MnCo2Al4 (space group No. 166); r²SCAN; E(lowest collinear) − E(spin spiral) 0.0 meV per magnetic atom; turn angle per unit length of the magnetic spiral 0 ° per nm; deviation from collinearity of the nearest mutually rotated spins in the spin spiral 0.00 deg
CrNb4Se8 (space group P63/mmc); r2SCAN+rVV10; E(lowest collinear) − E(spin spiral) 0.0 meV per magnetic atom; turn angle per unit length of the magnetic spiral 0 ° per nm; deviation from collinearity of the nearest mutually rotated spins in the spin spiral 0.00 deg
CaCoGe (space group No. 129); r²SCAN; E(lowest collinear) − E(spin spiral) 0.0 meV per magnetic atom; turn angle per unit length of the magnetic spiral 0 ° per nm; deviation from collinearity of the nearest mutually rotated spins in the spin spiral 0.00 deg
Ag4CdFe2SnO8 (space group No. 1); r²SCAN; E(lowest collinear) − E(spin spiral) 0.0 meV per magnetic atom; fractional lowering of the spin-twist energy by competing exchange 40 %; deviation from collinearity of the nearest mutually rotated spins in the spin spiral 0.00 deg; turn angle per unit length of the magnetic spiral 0 ° per nm